Al₂O₃ glass, reaction Al-O + HF → Al-F + H-O of one molecule with one Al-O bond, at one 1.68 Å bond picked for a low product, with the attacked Al bonded to 4 O, and the leaving O to 2 Al at an angle of 125° to the bond, in the product; r²SCAN+rVV10 (remark: a learned potential made the glass; other bonds change too; the molecule falls apart with no barrier; the attacked bond doesn't fully break); distance between the attacked Al and the leaving O: 1.88 Å; distance between the attacked Al and the F of the molecule: 1.84 Å; interatomic distance between the reacting molecule's F and the migrating H: 2.47 Å; O···H distance (leaving atom to transferred atom): 0.97 Å